DFT results

Crystal, Space group, System, Theory, Remark, Calculated energy gap [eV]
MgCdB4, Pmmm, -, WC, -, 0.00
Zr2CrN3 (zirconium chromium nitride), Immm, "(010) face, 4.5 Å thin film", PBEsol+DMFT, -, 0.00
Cs2Pd3S4 (cesium palladium sulfide), Fmmm, "(110) face, 10.8 Å thin film", HSE06, "doubtful: the run may have ended in a false, metastable or unconverged electronic or spin state", 0.00
ZrTi4Ir, C2/m, "(100) surface, 16.1 Å film", HSE03, -, 0.00